DFT results

Compound, Space group, Method, Result
MgBi2O6, "P-31m, trigonal", LAK, volume per atom 13.1 A^3/atom
PdPt2Si4, "R-3m, rhombohedral", v2-sregTM, electronic DOS in a window of about ±0.2 eV centered on the Fermi energy 0.330 states/eV per atom